DFT results

According to r2SCAN, the (111) surface of TiO2 (P42/mnm) (rutile-type structure, 15.3 Å slab, relaxed in the 1×1 cell, a corrugated cut whose sides interlock by 0.24 Å, with O outermost on both sides, on one of the slab's two faces, for the outermost O atom) (remark: may depend on the slab's thickness; the clean faces are a reconstruction, which may need heat to form) has a nearest-neighbor O–Ti distance (smaller of 2 distinct values) of 1.605 angstrom and a longer of the 2 distinct O–Ti nearest-neighbour distances of 1.812 angstrom.